Relaxed structures from a DFT study of the reaction SiH4* + F* → SiH3* + HF* on Si-terminated tetragonal MoSi2(112) precovered with 9.7 F per nm²

They can include metastable forms and reference structures, such as a clean host or a free molecule. Learned potentials proposed many of the starting structures, and made any amorphous part.

A slab (F12Mo24Si60), relaxed in rev-vdW-DF2 with the first 48 atoms held:
96
Lattice="12.8556 0 0 -3.222 9.6417 0 0 0 25" pbc="T T F"
Si 3.178 3.18 6
Si 9.606 3.18 6
Si -0.039 6.394 6
Si 6.389 6.394 6
Si 3.172 9.608 6
Si 9.6 9.608 6
Si 5.609 2.397 6.673
Si 12.036 2.397 6.673
Si 2.392 5.611 6.673
Si 8.82 5.611 6.673
Si -0.825 8.825 6.673
Si 5.603 8.825 6.673
Mo 1.581 1.583 7.321
Mo 8.009 1.583 7.321
Mo 4.793 4.797 7.321
Mo 11.22 4.797 7.321
Mo 1.576 8.011 7.321
Mo 8.004 8.011 7.321
Si 3.982 0.769 7.968
Si 10.41 0.769 7.968
Si 0.765 3.983 7.968
Si 7.193 3.983 7.968
Si 3.977 7.197 7.968
Si 10.404 7.197 7.968
Si 3.196 3.199 8.641
Si 9.624 3.199 8.641
Si -0.02 6.413 8.641
Si 6.407 6.413 8.641
Si 3.191 9.627 8.641
Si 9.619 9.627 8.641
Mo 5.597 2.385 9.289
Mo 12.024 2.385 9.289
Mo 2.38 5.599 9.289
Mo 8.808 5.599 9.289
Mo -0.836 8.813 9.289
Mo 5.591 8.813 9.289
Si 1.57 1.571 9.937
Si 7.997 1.571 9.937
Si 4.781 4.785 9.937
Si 11.209 4.785 9.937
Si 1.564 7.999 9.937
Si 7.992 7.999 9.937
Si 4 0.787 10.609
Si 10.428 0.787 10.609
Si 0.784 4.001 10.609
Si 7.212 4.001 10.609
Si 3.995 7.215 10.609
Si 10.423 7.215 10.609
Mo 3.187 3.188 11.248
Mo 9.588 3.172 11.192
Mo -0.031 6.388 11.234
Mo 3.183 9.617 11.25
Mo 9.586 9.605 11.197
Mo 6.395 6.404 11.26
Si 5.629 8.797 11.835
Si 5.599 2.367 11.866
Si 12.021 2.403 11.924
Si 2.38 5.611 11.944
Si 8.835 5.627 11.951
Si -0.833 8.836 11.956
Si 1.565 1.552 12.729
Si 7.978 1.634 12.665
Si 4.796 4.814 12.71
Si 11.218 4.806 12.732
Si 1.604 8.029 12.671
Si 8.032 8.04 12.729
Mo 7.209 3.995 13.112
Mo 4.038 0.829 13.156
Mo 10.435 0.855 13.188
Mo 0.808 3.99 13.155
Mo 4.046 7.241 13.158
Mo -2.372 7.283 13.212
Si 9.632 3.29 13.716
Si 12.827 0.029 13.757
Si 3.183 3.188 13.787
Si -0.005 6.477 13.75
Si 6.401 6.51 13.834
Si 5.333 9.262 14.19
Si 2.913 9.465 14.206
Si 5.612 2.563 14.454
Si 1.797 5.376 14.917
Si 8.172 5.142 15.004
F -0.218 2.976 15.109
F 9.43 6.234 15.108
F 3.154 6.33 15.071
F -0.151 9.581 15.083
Si 11.317 1.956 15.344
Si -1.258 8.344 15.332
F 2.646 9.09 15.776
F 5.556 2.545 16.069
F 10.376 2.943 16.247
F -0.424 7.383 16.338
F -2.246 8.998 16.412
F 11.803 0.981 16.514
F 1.529 5.071 16.456
F 7.903 4.923 16.556
